GdCo3Ni2 in P6/mmm | PET-OMat-S (machine-learned potential) | mean atomic volume 13.8 Å³/atom
NbVO₅(010) in Cm, no. 8, 7.4 Å thick film | PBE (remark: doubtful: it includes the strain energy of another functional's geometry) | specific surface energy 0.40 J/m2
Zr2TaC3 in P-3m1, (10-10) surface, 11.2 Å film | r2SCAN | workfunction 3.57 eV
alpha-cristobalite GeO₂(100), 9.9 Å thick film | HSE06 | electron affinity χ 4.70 eV